Calculated properties

Pd8AuSn6 (R-3), (10-11) surface, 12.4 Å film
functional: DFT-HSE06
remark: doubtful: it includes the strain energy of another functional's geometry
surface energy: 1.08 J/m²

Be2SnGeP4 (I-4), (100) surface, 7.9 Å film
functional: SevenNet-l3i5+D3(BJ) (machine-learned potential)
remark: doubtful: the cells may differ in a second way, such as a distortion that only some of them made, so their differences needn't come from the stated change
surface energy: 1.06 J/m²

WPt4 (I4/m), (110) surface, 4.4 Å film
functional: DFT-HSE06
remark: doubtful: it includes the strain energy of another functional's geometry
surface energy: 2.41 J/m²

Ru4Ir4Ni (I4/mmm), (100) surface, 8.0 Å film
functional: r2SCAN+rVV10
surface energy: 3.66 J/m²

RaO (11-20) (#194), 15.5 Å film
functional: DFT-PBEsol
surface energy: 0.53 J/m²

MgPt5Ag2 (I4/mmm), (100) surface, 3.9 Å film
functional: DFT-r2SCAN
surface energy: 1.77 J/m²

Ag2CuIn4 (100) (#12), 11.9 Å film
functional: DFT (LDA)
remark: doubtful: it includes the strain energy of another functional's geometry
surface energy: 0.99 J/m²

YScIn2N4 (110) (#99), 7.0 Å film
functional: DFT-r2SCAN
surface energy: 1.00 J/m²

Y2IrNi (100) (#11), 5.2 Å film
functional: DFT-PBEsol
surface energy: 1.04 J/m²

CaLa (P4/nmm), (110) surface, 10.5 Å film
functional: DFT-r2SCAN
surface energy: 0.63 J/m²

OsGa2 (001) (#70), 10.9 Å film
functional: BLYP
remark: doubtful: it includes the strain energy of another functional's geometry
surface energy: 1.03 J/m²

CdC4N2H4Cl2 (C2/m), (100) surface, 11.5 Å film
functional: DFT-HSE06
surface energy: 0.05 J/m²